Computed values

Compound; Symmetry; Method; Result
Zr₄TiZn₇; P1̄; r²SCAN; "mean Bader effective charge Q_B of Zr 1.15 e; mean Bader effective charge Q_B of Ti 0.85 e; mean Bader effective charge Q_B of Zn -0.78 e"
Ba₃TeSe₂; P3̄m1; r2SCAN+rVV10; "mean Bader effective charge Q_B of Ba 1.43 e; mean Bader effective charge Q_B of Te -1.39 e; mean Bader effective charge Q_B of Se -1.45 e"
Ba₃Pd₇Cu₂; R3̄m; r²SCAN; "mean Bader effective charge Q_B of Ba 1.21 e; mean Bader effective charge Q_B of Pd -0.53 e; mean Bader effective charge Q_B of Cu 0.06 e"
Ca3RhSi3; Cmcm; r²SCAN; "mean Bader effective charge Q_B of Ca 1.34 e; mean Bader effective charge Q_B of Rh -1.22 e; mean Bader effective charge Q_B of Si -0.93 e"
Te4O9; R-3; r2SCAN+rVV10; "mean Bader effective charge Q_B of Te 2.75 e; mean Bader effective charge Q_B of O -1.22 e"
Hf2Zn3Ga; Pmm2; r²SCAN; "mean Bader effective charge Q_B of Hf 1.34 e; mean Bader effective charge Q_B of Zn -0.62 e; mean Bader effective charge Q_B of Ga -0.80 e"
Sc2CrMn3; C2; r²SCAN; "mean Bader effective charge Q_B of Sc 1.42 e; mean Bader effective charge Q_B of Cr -0.53 e; mean Bader effective charge Q_B of Mn -0.77 e"
RbTeF₆; R3̄m; r²SCAN; "mean Bader effective charge Q_B of Rb 0.94 e; mean Bader effective charge Q_B of Te 3.22 e; mean Bader effective charge Q_B of F -0.69 e"
Ba₂AuGe; Cmcm; r²SCAN; "mean Bader effective charge Q_B of Ba 1.21 e; mean Bader effective charge Q_B of Au -1.31 e; mean Bader effective charge Q_B of Ge -1.11 e"
ScCoAs; Pnma; r²SCAN; "mean Bader effective charge Q_B of Sc 1.54 e; mean Bader effective charge Q_B of Co -0.28 e; mean Bader effective charge Q_B of As -1.26 e"
Th(AsO₄)Br; C2/m; r²SCAN; "mean Bader effective charge Q_B of Th 2.85 e; mean Bader effective charge Q_B of As 2.89 e; mean Bader effective charge Q_B of O -1.27 e; mean Bader effective charge Q_B of Br -0.66 e"
Au₂InGa₂; P6₃/mmc; r²SCAN; "mean Bader effective charge Q_B of Au -0.96 e; mean Bader effective charge Q_B of In 0.77 e; mean Bader effective charge Q_B of Ga 0.58 e"